Simulation summary

rearranged form of fluorinated β-Ga2O3(010), with terminal F and bridging F, recoil ejection of F from the surface, kick along the outward normal to the F atom, which has 1 F-Ga bond to the surface and is outermost, 1.37 nm² cell at 0 K; r2SCAN; fluorine–gallium bond length to the surface before the kick: 1.73 angstrom; net atomic charge from Bader analysis of the F atom about to be kicked: -0.67 e; average QTAIM charge of the Ga atoms directly bonded to it before the impulse: 2.04 e